Relaxed structures from a DFT study of Cl on O's site in amorphous Ga-Zn oxide (Ga:Zn = 1:1)

They can include metastable forms and reference structures, such as a clean host or a free molecule. Learned potentials proposed many of the starting structures, and made any amorphous part.

A periodic cell (ClGa36O89Zn36, charge +1), relaxed in r2SCAN:
162
Lattice="12.6413 0 0 0 12.6413 0 0 0 12.6413" pbc="T T T"
O 11.301 1.411 0.143
O 7.876 11.846 0.14
O 5.598 9.744 0.347
Ga 10.464 2.969 0.382
O 3.893 2.626 0.489
Zn 8.811 7.837 0.49
O 11.483 4.524 0.613
O 8.926 5.732 0.821
Ga 4.21 10.941 0.842
O 6.444 4.409 1.016
O 10.897 7.649 1.192
O 2.595 7.697 1.15
Zn 12.231 0.296 1.338
Zn 7.222 0.62 1.293
Ga 11.737 9.338 1.258
O 11.042 11.083 1.336
Zn 2.599 1.212 1.358
Zn 6.21 8.102 1.538
Ga 5.355 3.006 1.575
Zn 7.212 10.649 1.605
O 1.314 12.31 1.59
O 9.168 2.978 1.702
Ga 10.901 5.891 1.835
O 8.018 8.888 1.934
Ga 8.067 4.522 2.027
O 5.542 11.786 2.003
O 0.528 9.312 2.405
O 6.628 1.974 2.511
O 1.354 2.551 2.498
O 0.014 5.823 2.617
O 3.357 10.483 2.61
Zn 3.42 8.344 2.749
Ga 1.514 10.875 2.678
O 8.408 11.97 2.767
Ga 10.207 11.645 2.963
O 11.247 0.556 3.148
O 3.518 0.929 3.117
Zn 10.059 2.105 3.135
Ga 0.547 4.122 3.097
O 5.245 7.804 3.094
O 4.4 3.525 3.206
O 9.803 5.28 3.214
Zn 0.623 7.537 3.345
O 7.077 4.975 3.533
Ga 4.525 12.112 3.536
Zn 8.864 9.001 3.676
Ga 2.8 2.558 3.769
O 10.491 10.084 3.839
O 11.675 3.243 3.967
O 2.383 7.461 4.217
Ga 6.988 1.713 4.253
O 1.973 4.278 4.316
Ga 5.582 4.303 4.406
O 0.877 11.32 4.401
O 7.146 9.648 4.453
Zn 7.601 11.463 4.501
Zn 12.511 1.462 4.56
O 8.821 1.719 4.56
O 6.108 0.092 4.709
Zn 8.27 5.886 4.705
Ga 5.988 8.294 4.701
Ga 10.594 4.541 4.792
Ga 2.845 5.789 4.849
O 9.291 7.636 4.994
Zn 12.012 10.216 5.036
O 12.565 8.322 5.147
O 1.863 1.536 5.266
O 4.583 5.522 5.332
O 3.76 11.685 5.295
O 6.317 2.929 5.432
O 11.743 5.841 5.37
Ga 1.988 12.283 5.493
Ga 10.986 7.502 5.691
O 9.05 11.78 5.737
O 9.097 4.48 5.821
O 6.914 6.954 5.82
Ga 9.665 0.865 5.971
O 4.721 8.426 6
O 11.482 0.9 6.12
Zn 1.667 8.134 6.192
Zn 5.234 0.038 6.4
O 2.094 6.122 6.557
Zn 4.092 10.073 6.583
Zn 7.877 3.244 6.694
Zn 5.212 6.714 6.827
O 11.017 9.799 6.798
Ga 8.308 7.624 6.873
Zn 0.184 5.829 6.965
O 2.309 9.657 7.132
Ga 9.337 10.581 7.073
Zn 2.58 1.873 7.249
O 1.307 12.303 7.207
O 8.779 1.601 7.393
O 3.556 3.528 7.405
O 10.126 7.215 7.368
O 7.987 9.356 7.391
Cl 11.928 3.807 7.481
O 4.38 0.991 7.803
Zn 12.414 0.967 7.809
O 5.326 11.066 7.807
Ga 3.011 5.152 7.881
O 0.256 7.489 8.015
O 6.663 3.771 8.154
Ga 11.796 8.957 8.267
Ga 1.659 10.877 8.33
O 4.339 6.276 8.473
Zn 4.995 2.863 8.578
O 7.817 6.807 8.594
O 9.296 11.504 8.637
O 1.274 1.873 8.682
Zn 6.521 9.703 8.657
Ga 9.249 0.678 8.942
Ga 4.492 12.221 9.04
O 9.461 4.83 9.124
Ga 7.572 5.009 9.058
Ga 9.69 6.759 9.147
O 1.7 5.062 9.186
O 0.203 10.188 9.165
O 10.966 1.421 9.276
Ga 0.83 3.469 9.31
O 10.602 8.525 9.623
O 2.864 11.54 9.6
Zn 10.508 3.332 9.702
Zn 1.015 6.918 9.729
O 5.351 8.524 9.947
Ga 4.147 7.149 10.108
Zn 9.409 10.169 10.177
O 8.091 1.055 10.262
O 4.279 2.64 10.398
O 7.389 10.161 10.412
O 5.379 12.602 10.549
O 12.258 3.618 10.648
O 2.478 7.656 10.711
O 7.278 4.707 10.899
Zn 11.611 0.712 10.995
O 9.664 6.68 11.037
Zn 12.308 10.731 10.967
O 10.593 11.621 10.988
Zn 7.202 12.117 10.972
O 12.379 6.592 11.181
Zn 7.589 2.601 11.278
O 0.662 12.376 11.297
Ga 6.317 9.007 11.435
Ga 2.372 11.852 11.423
O 9.476 3.387 11.52
O 4.349 5.797 11.451
Ga 11.085 7.948 11.497
Zn 3.414 3.876 11.56
Ga 4.764 1.381 11.703
Ga 8.934 5.166 11.684
Ga 0.065 4.923 11.897
O 9.727 9.21 12.053
Zn 6.089 5.637 12.228
O 12.511 9.175 12.155
O 1.828 4.707 12.272
Zn 1.836 8.73 12.319
O 6.851 7.474 12.404
O 2.83 10.343 12.354
O 3.609 0.093 12.549
O 6.375 1.798 12.528
Zn 2.802 6.299 12.632
Zn 9.653 11.19 12.604

A periodic cell (ClGa36O89Zn36, charge +1), relaxed in HSE06:
162
Lattice="12.6413 0 0 0 12.6413 0 0 0 12.6413" pbc="T T T"
O 7.879 11.841 0.144
O 11.317 1.43 0.15
O 5.598 9.747 0.349
Ga 10.47 2.979 0.386
O 3.905 2.625 0.492
Zn 8.817 7.836 0.494
O 11.486 4.533 0.605
O 8.927 5.728 0.815
Ga 4.208 10.939 0.844
O 6.443 4.406 1.013
O 2.605 7.696 1.135
O 10.907 7.646 1.191
Ga 11.742 9.336 1.246
Zn 7.189 0.608 1.291
O 11.035 11.072 1.347
Zn 12.219 0.302 1.361
Zn 2.599 1.204 1.356
Zn 6.22 8.113 1.543
Ga 5.354 3.013 1.581
Zn 7.216 10.649 1.606
O 1.303 12.31 1.593
O 9.182 2.993 1.709
Ga 10.909 5.892 1.834
O 8.024 8.886 1.938
Ga 8.066 4.524 2.017
O 5.532 11.785 2.004
O 0.522 9.315 2.402
O 6.623 1.976 2.51
O 1.36 2.566 2.492
O 0.01 5.816 2.628
O 3.35 10.49 2.602
Zn 3.419 8.328 2.744
Ga 1.51 10.877 2.677
O 8.403 11.961 2.771
Ga 10.199 11.643 2.963
O 3.516 0.934 3.116
Zn 10.044 2.106 3.15
Ga 0.55 4.122 3.104
O 5.25 7.817 3.097
O 11.231 0.555 3.151
O 4.402 3.524 3.207
O 9.813 5.292 3.212
Zn 0.62 7.54 3.35
O 7.079 4.98 3.52
Ga 4.517 12.117 3.532
Zn 8.868 9.001 3.687
Ga 2.796 2.559 3.759
O 10.479 10.102 3.859
O 11.676 3.248 3.97
Ga 6.978 1.712 4.249
O 2.38 7.449 4.21
O 1.978 4.276 4.312
Ga 5.586 4.309 4.396
O 0.881 11.316 4.4
O 7.15 9.648 4.454
Zn 7.599 11.465 4.507
Zn 12.497 1.473 4.578
O 8.806 1.703 4.566
O 6.099 0.095 4.705
Zn 8.269 5.879 4.706
Ga 5.995 8.297 4.702
Ga 10.6 4.552 4.784
Ga 2.843 5.787 4.847
O 9.295 7.63 5.003
Zn 12.009 10.211 5.039
O 12.553 8.317 5.154
O 1.861 1.53 5.26
O 4.581 5.521 5.319
O 3.752 11.685 5.287
O 6.324 2.941 5.416
O 11.741 5.838 5.391
Ga 1.983 12.281 5.494
Ga 10.984 7.493 5.702
O 9.103 4.469 5.805
O 6.921 6.958 5.819
O 9.032 11.781 5.76
Ga 9.652 0.858 5.978
O 4.738 8.434 6
O 11.466 0.903 6.123
Zn 1.648 8.126 6.206
Zn 5.228 0.018 6.4
O 2.094 6.118 6.551
Zn 4.082 10.068 6.582
Zn 7.878 3.239 6.691
Zn 5.206 6.715 6.811
O 11.016 9.803 6.811
Ga 8.309 7.627 6.874
Zn 0.187 5.814 6.981
O 2.305 9.654 7.133
Ga 9.337 10.578 7.082
Zn 2.589 1.887 7.241
O 1.298 12.291 7.202
O 8.781 1.597 7.399
O 3.563 3.539 7.416
O 10.123 7.222 7.375
O 7.99 9.353 7.399
Cl 11.9 3.799 7.486
O 4.38 0.991 7.797
Zn 12.407 0.96 7.81
O 5.317 11.067 7.809
Ga 3.009 5.158 7.878
O 0.252 7.49 8.012
O 6.676 3.773 8.16
Ga 11.793 8.954 8.269
Ga 1.657 10.874 8.327
O 4.328 6.287 8.466
Zn 5.001 2.866 8.581
O 7.823 6.799 8.59
O 9.3 11.502 8.64
O 1.267 1.891 8.655
Zn 6.522 9.712 8.665
Ga 9.251 0.673 8.945
Ga 4.488 12.228 9.035
O 9.467 4.835 9.135
Ga 7.585 5.008 9.061
Ga 9.686 6.761 9.149
O 1.675 5.064 9.152
O 0.209 10.177 9.16
O 10.962 1.413 9.284
Ga 0.814 3.473 9.292
O 10.605 8.521 9.625
O 2.865 11.543 9.59
Zn 10.512 3.33 9.71
Zn 1.016 6.918 9.73
O 5.356 8.518 9.958
Ga 4.154 7.147 10.105
Zn 9.41 10.164 10.18
O 8.092 1.052 10.257
O 4.283 2.638 10.402
O 7.387 10.161 10.421
O 5.373 12.603 10.542
O 12.265 3.622 10.642
O 2.487 7.645 10.711
O 7.294 4.71 10.899
Zn 11.614 0.704 11.009
O 9.671 6.679 11.036
Zn 12.31 10.729 10.957
O 10.593 11.616 10.994
Zn 7.196 12.123 10.979
O 12.38 6.591 11.181
Zn 7.601 2.594 11.282
O 0.672 12.368 11.275
O 4.362 5.797 11.444
Ga 6.317 9.008 11.441
Ga 2.379 11.856 11.412
O 9.482 3.39 11.529
Ga 11.089 7.945 11.495
Zn 3.429 3.874 11.576
Ga 4.766 1.381 11.7
Ga 8.946 5.168 11.681
Ga 0.069 4.923 11.891
O 9.738 9.203 12.056
Zn 6.103 5.64 12.22
O 12.514 9.173 12.151
O 1.829 4.71 12.255
Zn 1.849 8.74 12.315
O 2.84 10.354 12.344
O 6.852 7.48 12.408
O 3.605 0.099 12.539
O 6.377 1.788 12.518
Zn 2.805 6.303 12.607
Zn 9.656 11.181 12.607

A periodic cell (ClGa36O89Zn36, charge -1), relaxed in r2SCAN:
162
Lattice="12.6413 0 0 0 12.6413 0 0 0 12.6413" pbc="T T T"
O 11.296 1.412 0.045
O 7.978 11.948 0.149
Ga 10.45 2.964 0.281
O 5.576 9.786 0.38
O 3.986 2.648 0.519
O 11.483 4.496 0.608
O 8.96 5.757 0.719
Zn 8.824 7.84 0.652
Ga 4.122 10.872 0.949
O 6.5 4.389 0.995
Zn 12.291 0.179 1.091
O 2.587 7.635 1.14
Zn 7.657 0.932 1.246
Ga 11.731 9.258 1.215
O 11.04 11.025 1.29
Zn 2.587 1.237 1.388
O 10.796 7.665 1.422
O 9.093 2.824 1.567
Zn 6.21 8.232 1.614
Zn 7.164 10.84 1.57
Ga 5.38 3.053 1.662
O 1.321 12.33 1.747
Ga 10.939 5.876 1.85
O 8.001 9.077 1.915
Ga 8.123 4.517 1.985
O 5.453 11.707 2.095
O 1.501 2.718 2.332
O 0.454 9.272 2.439
O 6.634 1.967 2.547
O 3.241 10.289 2.564
O 0.01 5.833 2.669
Ga 1.474 10.807 2.728
O 8.442 12.13 2.722
Zn 3.379 8.267 2.776
Ga 10.241 11.724 2.877
O 11.299 0.602 3.013
O 3.662 1.082 3.075
Zn 10.148 2.187 3.068
Ga 0.593 4.137 3.088
O 9.835 5.02 3.084
O 4.451 3.651 3.239
O 5.25 7.849 3.161
O 7.119 5.029 3.487
Zn 0.574 7.545 3.47
Zn 8.908 9.05 3.649
Ga 4.704 12.36 3.612
Ga 2.817 2.644 3.732
O 11.736 3.224 3.945
O 10.429 10.267 3.909
Ga 7.093 1.838 4.288
O 2 4.311 4.325
O 2.369 7.46 4.301
Ga 5.631 4.431 4.443
Zn 7.621 11.508 4.397
Zn 12.489 1.357 4.494
O 8.931 1.742 4.513
O 9.551 7.494 4.506
O 7.214 9.689 4.511
O 0.929 11.243 4.484
Zn 8.368 5.932 4.641
O 6.197 0.219 4.787
Ga 10.659 4.523 4.796
Ga 6.047 8.326 4.753
O 1.755 1.512 4.951
Ga 2.81 5.81 4.991
Zn 11.968 10.237 5.052
O 12.508 8.338 5.209
O 3.853 11.764 5.252
O 6.409 3.057 5.443
Ga 2.067 12.377 5.377
O 4.573 5.528 5.484
O 11.747 5.808 5.513
O 7.053 6.998 5.675
Ga 10.914 7.472 5.687
O 9.129 4.474 5.759
O 8.877 11.809 5.808
Ga 9.689 0.814 5.931
O 11.504 0.649 6.076
O 4.897 8.438 6.172
Zn 1.558 8.144 6.353
Zn 5.309 0.017 6.484
Zn 4.101 10.077 6.512
O 1.937 6.078 6.645
Zn 7.958 3.312 6.779
O 10.902 9.811 6.768
Zn 5.364 6.675 7.003
Cl 12.402 3.378 7.12
Ga 8.11 7.528 7.126
O 2.305 9.81 7.063
Ga 9.205 10.54 7.06
O 1.625 12.578 7.173
O 8.836 1.623 7.333
Zn 12.6 5.84 7.318
O 9.898 7.189 7.301
O 7.898 9.306 7.506
O 3.39 3.399 7.589
Zn 12.383 0.958 7.802
Zn 2.591 1.65 7.768
O 4.496 0.956 7.931
Ga 2.894 5.093 7.916
O 5.299 11.047 7.858
O 0.407 7.834 8.044
O 6.66 3.597 8.247
Ga 11.867 9.234 8.238
O 7.031 6.621 8.316
Ga 1.752 11.06 8.268
O 4.181 6.242 8.515
Zn 4.981 2.841 8.642
O 9.167 11.503 8.609
Ga 10.549 5.979 8.721
Zn 6.415 9.648 8.729
O 9.274 4.548 8.763
Ga 9.177 0.665 8.878
Ga 7.46 5.008 9.025
O 0.135 10.687 8.975
O 1.157 1.695 9.091
O 10.913 1.362 9.232
O 1.579 5.025 9.23
Ga 4.565 12.183 9.156
Ga 0.734 3.414 9.322
Zn 10.356 3.211 9.647
Zn 0.933 6.923 9.728
O 10.804 8.903 9.664
O 2.857 11.643 9.655
O 5.287 8.507 10.033
Ga 4.097 7.099 10.144
Zn 9.342 10.17 10.104
O 8.048 1.11 10.2
O 4.283 2.557 10.458
O 9.83 6.513 10.546
O 7.353 10.161 10.465
O 12.077 3.682 10.563
O 2.428 7.604 10.746
O 5.387 12.511 10.701
Zn 11.589 0.642 10.92
O 7.279 4.8 10.879
Zn 12.24 10.668 10.896
O 10.529 11.59 10.974
Zn 7.251 12.166 11.018
Zn 7.536 2.692 11.188
Ga 11.005 7.917 11.246
O 12.412 6.642 11.303
O 9.438 3.457 11.455
O 4.337 5.756 11.494
Ga 6.29 9.006 11.496
Ga 2.326 11.864 11.483
O 0.57 12.286 11.544
Zn 3.431 3.836 11.588
Ga 8.97 5.285 11.563
Ga 4.803 1.353 11.811
Ga 0.015 4.904 11.847
O 9.684 9.037 12.031
O 12.487 9.156 12.128
O 1.777 4.629 12.2
Zn 6.088 5.673 12.273
Zn 1.807 8.711 12.347
O 2.82 10.326 12.337
O 6.477 1.789 12.502
O 6.838 7.495 12.485
O 3.54 0.124 12.608
Zn 2.704 6.24 12.607
Zn 9.636 11.029 12.572

A periodic cell (ClGa36O89Zn36, charge -1), relaxed in HSE06:
162
Lattice="12.6413 0 0 0 12.6413 0 0 0 12.6413" pbc="T T T"
O 11.314 1.433 0.058
O 7.973 11.934 0.158
Ga 10.453 2.977 0.285
O 5.575 9.778 0.384
O 4 2.654 0.521
O 11.48 4.51 0.596
Zn 8.832 7.837 0.65
O 8.954 5.753 0.712
O 6.502 4.386 0.996
Ga 4.119 10.853 0.957
Zn 12.268 0.194 1.137
O 2.58 7.629 1.132
Zn 7.627 0.914 1.245
Ga 11.73 9.252 1.206
O 11.029 11.014 1.306
Zn 2.588 1.229 1.388
O 10.806 7.657 1.42
O 9.106 2.838 1.573
Zn 6.218 8.227 1.614
Zn 7.157 10.829 1.578
Ga 5.378 3.063 1.669
O 1.311 12.322 1.742
Ga 10.947 5.874 1.851
O 8.005 9.067 1.913
Ga 8.127 4.519 1.979
O 5.435 11.693 2.103
O 1.5 2.723 2.334
O 0.439 9.276 2.443
O 6.625 1.964 2.545
O 3.224 10.274 2.553
O 0.008 5.821 2.677
Ga 1.467 10.804 2.726
O 8.43 12.118 2.73
Zn 3.378 8.25 2.77
Ga 10.225 11.716 2.882
O 11.28 0.595 3.019
O 3.658 1.083 3.077
Zn 10.135 2.185 3.08
Ga 0.595 4.133 3.099
O 9.84 5.025 3.079
O 4.451 3.646 3.244
O 5.251 7.847 3.157
O 7.119 5.023 3.479
Zn 0.572 7.545 3.47
Ga 4.702 12.369 3.613
Ga 2.812 2.64 3.728
Zn 8.904 9.044 3.655
O 11.732 3.225 3.945
O 10.41 10.279 3.93
Ga 7.086 1.833 4.282
O 2.006 4.306 4.324
O 2.365 7.444 4.292
Ga 5.633 4.429 4.438
Zn 7.622 11.507 4.419
Zn 12.479 1.365 4.509
O 8.918 1.727 4.519
O 9.552 7.484 4.503
O 7.2 9.689 4.489
O 0.929 11.242 4.481
Zn 8.363 5.924 4.643
Ga 6.046 8.324 4.746
O 6.19 0.22 4.785
Ga 10.659 4.529 4.788
O 1.753 1.502 4.944
Ga 2.813 5.804 4.988
Zn 11.964 10.226 5.048
O 12.497 8.33 5.215
O 3.848 11.766 5.245
O 6.414 3.057 5.43
Ga 2.062 12.372 5.377
O 4.576 5.527 5.472
O 11.743 5.802 5.515
O 9.131 4.463 5.746
O 7.06 7.009 5.671
Ga 10.907 7.457 5.684
O 8.871 11.81 5.832
Ga 9.679 0.812 5.94
O 11.491 0.663 6.082
O 4.903 8.44 6.163
Zn 1.552 8.142 6.354
Zn 5.296 0.01 6.483
Zn 4.101 10.07 6.524
O 1.947 6.077 6.638
Zn 7.957 3.303 6.774
O 10.911 9.824 6.783
Zn 5.362 6.679 6.996
Cl 12.38 3.38 7.12
Ga 8.107 7.535 7.123
O 2.304 9.813 7.062
Ga 9.217 10.54 7.073
O 1.624 12.575 7.171
O 8.838 1.618 7.343
Zn 12.607 5.84 7.315
O 9.892 7.193 7.293
O 7.904 9.31 7.507
O 3.394 3.411 7.592
Zn 12.376 0.968 7.808
Zn 2.592 1.659 7.763
O 4.491 0.957 7.928
Ga 2.896 5.099 7.913
O 5.296 11.051 7.862
O 0.413 7.835 8.046
O 6.664 3.607 8.244
Ga 11.873 9.228 8.241
O 7.034 6.616 8.303
Ga 1.752 11.062 8.266
O 4.175 6.251 8.512
Zn 4.983 2.845 8.639
O 9.174 11.502 8.616
Ga 10.549 5.988 8.724
Zn 6.429 9.664 8.74
O 9.277 4.558 8.773
Ga 9.182 0.66 8.885
Ga 7.466 5.011 9.021
O 0.149 10.667 8.977
O 1.155 1.72 9.072
O 10.909 1.359 9.245
O 1.573 5.032 9.21
Ga 4.561 12.191 9.152
Ga 0.72 3.432 9.306
Zn 10.362 3.216 9.649
O 2.861 11.642 9.647
Zn 0.945 6.929 9.732
O 10.809 8.898 9.664
O 5.297 8.504 10.039
Ga 4.109 7.101 10.14
Zn 9.352 10.168 10.11
O 8.051 1.105 10.198
O 4.292 2.566 10.46
O 7.358 10.159 10.477
O 12.082 3.693 10.558
O 9.836 6.512 10.552
O 2.444 7.603 10.749
O 5.383 12.518 10.692
Zn 11.591 0.642 10.941
O 7.292 4.803 10.872
Zn 12.244 10.671 10.896
O 10.529 11.588 10.986
Zn 7.242 12.174 11.03
Zn 7.546 2.687 11.188
Ga 11.012 7.915 11.241
O 12.414 6.646 11.297
O 9.442 3.458 11.459
O 4.349 5.761 11.488
Ga 6.293 9.004 11.501
Ga 2.334 11.874 11.475
O 0.582 12.284 11.515
Zn 3.443 3.839 11.601
Ga 8.977 5.282 11.559
Ga 4.802 1.361 11.806
Ga 0.017 4.911 11.841
O 9.702 9.031 12.036
O 12.494 9.158 12.13
O 1.776 4.636 12.185
Zn 6.103 5.67 12.265
Zn 1.821 8.725 12.348
O 2.833 10.341 12.329
O 6.48 1.778 12.489
O 6.84 7.496 12.483
O 3.531 0.145 12.591
Zn 2.711 6.25 12.579
Zn 9.638 11.023 12.58

A periodic cell (Ga36O90Zn36), relaxed in r2SCAN:
162
Lattice="12.6413 0 0 0 12.6413 0 0 0 12.6413" pbc="T T T"
O 11.256 1.412 0.081
Zn 2.806 6.275 0.066
O 7.895 11.787 0.121
Ga 10.485 3.007 0.335
O 5.599 9.744 0.347
O 3.936 2.632 0.481
O 11.515 4.542 0.648
O 8.963 5.761 0.702
Zn 8.887 7.792 0.678
Ga 4.213 10.943 0.845
O 6.483 4.39 0.955
Zn 12.228 0.234 1.184
O 2.582 7.704 1.179
Ga 11.769 9.28 1.239
Zn 7.282 0.618 1.257
O 11.038 11.026 1.274
Zn 2.622 1.246 1.359
O 10.861 7.688 1.528
Ga 5.378 3.028 1.58
Zn 6.211 8.105 1.552
Zn 7.201 10.646 1.612
O 1.317 12.361 1.619
O 9.189 2.986 1.654
Ga 8.107 4.532 1.944
Ga 11.021 5.899 1.905
O 8.011 8.903 1.989
O 5.558 11.785 1.997
O 0.547 9.341 2.422
O 6.646 1.965 2.473
O 1.436 2.605 2.483
O 3.361 10.509 2.609
O 0.112 5.833 2.663
Ga 1.524 10.906 2.679
O 8.422 11.996 2.717
Zn 3.415 8.373 2.769
Ga 10.223 11.652 2.886
O 11.274 0.558 3.038
O 3.601 0.983 3.085
Zn 10.098 2.114 3.079
Ga 0.629 4.138 3.139
O 5.238 7.861 3.114
O 4.462 3.584 3.203
O 9.847 5.244 3.18
O 7.13 5.002 3.449
Zn 0.684 7.566 3.385
Ga 4.563 12.148 3.527
Zn 8.892 9.006 3.735
Ga 2.871 2.598 3.761
O 10.493 10.137 3.828
O 11.73 3.243 3.95
Ga 7.012 1.762 4.224
O 2.441 7.489 4.284
Zn 12.559 1.408 4.435
O 2.056 4.309 4.352
Ga 5.651 4.384 4.399
O 0.893 11.344 4.417
Zn 7.59 11.493 4.434
O 8.848 1.688 4.479
O 7.157 9.68 4.477
Zn 8.355 5.899 4.625
O 6.127 0.144 4.707
Ga 6.013 8.298 4.729
Ga 10.625 4.509 4.787
Ga 2.925 5.823 4.931
O 9.391 7.632 4.999
Zn 12.034 10.172 4.966
O 1.878 1.542 5.159
O 12.6 8.293 5.157
O 3.796 11.694 5.266
O 6.389 2.995 5.399
O 4.668 5.559 5.396
O 11.753 5.787 5.449
Ga 2.033 12.309 5.482
O 7.01 6.959 5.625
O 9.022 11.726 5.705
O 9.117 4.449 5.785
Ga 11.025 7.497 5.772
Ga 9.655 0.805 5.883
O 11.47 0.883 5.987
O 4.872 8.411 6.157
Zn 1.659 8.159 6.3
Zn 5.24 0.049 6.396
O 2.113 6.109 6.618
Zn 4.131 10.059 6.56
Zn 7.913 3.241 6.75
O 10.977 9.679 6.726
Ga 8.277 7.489 6.937
Zn 0.237 5.806 6.986
Zn 5.48 6.668 6.987
O 2.294 9.827 7.038
Ga 9.296 10.487 7.007
Zn 2.477 1.947 7.181
O 1.432 12.536 7.227
O 8.784 1.54 7.309
O 3.564 3.523 7.368
O 10.07 7.086 7.433
O 8 9.243 7.441
Zn 12.3 1.065 7.69
O 4.318 0.96 7.784
O 5.346 11.068 7.819
Ga 3.046 5.127 7.944
O 0.355 7.65 7.981
O 0.883 2.432 8.151
O 6.624 3.51 8.228
O 7.232 6.549 8.2
Ga 11.887 9.103 8.248
Ga 1.719 11.041 8.29
O 11.866 4.935 8.35
O 4.335 6.271 8.524
O 9.292 11.47 8.541
Zn 4.915 2.766 8.573
Zn 6.494 9.642 8.648
O 9.215 4.381 8.829
Ga 10.317 5.856 8.763
Ga 9.213 0.628 8.855
Ga 7.405 4.929 8.994
O 0.201 10.459 9.05
Ga 4.521 12.229 9.047
O 10.955 1.34 9.215
Ga 0.501 3.832 9.177
O 1.834 5.087 9.346
O 10.78 8.819 9.646
O 2.875 11.61 9.634
Zn 1.061 6.937 9.699
Zn 10.425 3.154 9.758
O 5.367 8.521 9.98
Ga 4.143 7.152 10.133
Zn 9.392 10.152 10.06
O 8.16 1.045 10.247
O 4.195 2.589 10.399
O 7.414 10.153 10.401
O 9.902 6.412 10.537
O 5.417 12.618 10.545
O 12.2 3.555 10.724
O 2.49 7.733 10.693
O 7.27 4.769 10.857
Zn 12.278 10.664 10.923
Zn 11.542 0.632 10.965
O 10.547 11.548 10.984
Zn 7.233 12.123 10.967
Zn 7.597 2.614 11.227
O 12.455 6.603 11.21
Ga 11.063 7.894 11.237
O 0.613 12.336 11.367
O 9.45 3.438 11.503
Zn 3.347 3.874 11.507
O 4.322 5.805 11.491
Ga 6.358 9.001 11.451
Ga 2.343 11.851 11.458
Ga 8.941 5.253 11.562
Ga 4.772 1.386 11.712
Ga 0.08 4.906 11.906
O 9.726 8.967 12.047
O 12.504 9.13 12.14
Zn 6.082 5.657 12.217
O 1.826 4.693 12.347
Zn 1.831 8.713 12.314
O 6.865 7.473 12.432
O 2.81 10.345 12.383
O 6.423 1.766 12.475
O 3.611 0.092 12.551
Zn 9.619 10.991 12.562
